Computed values

amorphous SiO2 with 4.1 Si-CH3 per nm², C atom (in C7H6O; bonded to H and 2 C; one of 5 alike) of reacted benzaldehyde (turned into C8H9O (with CH3 from the slab, on Si)), coverage 0.69 per nm²
functional: PBEsol ΔSCF on r2SCAN+rVV10 geometries
remark: not checked against measurements; one small patch, and a learned potential made the glass; other products may be lower
core-level C 1s binding-energy shift (relative to C bonded to H and 2 C in gaseous benzaldehyde, 1.39 and 1.39 Å from its heavy neighbours): -1.66 eV

pristine ruthenium (0001) substrate, C atom (in CO; bonded to O, and to Ru of the surface) of reacted COS (split into CO (on Ru) and S (on Ru)), adsorbed at an areal density of 0.99/nm²
functional: PBEsol ΔSCF on r2SCAN+rVV10 geometries
remark: not checked against measurements; other products may be lower
binding-energy shift ΔEb of the C 1s photoemission peak after adding the work function of the surface without adsorbates, taking C attached to O and S in gas-phase COS as zero: -4.41 eV